clean Si(001)-(2×1) with a subsurface Ga atom under the reaction site, reaction SiH3CH3(g) → SiH2CH3* + H* (dissociative adsorption) at the two atoms of one dimer (bare Si and bare Si), A = 2.36 nm² per surface cell / transition-state theory on r²SCAN+rVV10 (remark: this method missed its lab check on barriers) / log10 of the rate of crossing the barrier in s⁻¹ (from the gas at 1 Torr, per free site, 400 °C): 3.1 / log10 of the rate of crossing the barrier in s⁻¹ (from the gas at 1 Torr, per free site, 600 °C): 2.8 / log10 of the rate of crossing the barrier in s⁻¹ (from the gas at 1 Torr, per free site, 800 °C): 2.7 / log10 of the rate of crossing the barrier in s⁻¹ (from the gas at 1 Torr, per free site, 1000 °C): 2.6 / log10 of the rate constant of crossing the barrier in s⁻¹ (from the adsorbed state, 400 °C): 9.7 / log10 of the rate constant of crossing the barrier in s⁻¹ (from the adsorbed state, 600 °C): 10.3
α-cristobalite SiO2(101) with 4.9 F per nm², ligand transfer F* + AlCl3 → Cl* + AlFCl2, which hands Cl to a top Si atom (originally bonded to 3 O and 1 F), 1.63 nm² cell / transition-state theory on RPBE//r²SCAN+rVV10 (remark: r2SCAN+rVV10 missed its lab check on barriers; a higher saddle may lie on the way; the products lie above the transition state) / log10 of the rate of crossing the barrier in s⁻¹ (from the gas at 1 Torr, per free site, 150 °C): -11.2 / log10 of the rate of crossing the barrier in s⁻¹ (from the gas at 1 Torr, per free site, 250 °C): -8.9 / log10 of the rate of crossing the barrier in s⁻¹ (from the gas at 1 Torr, per free site, 350 °C): -7.3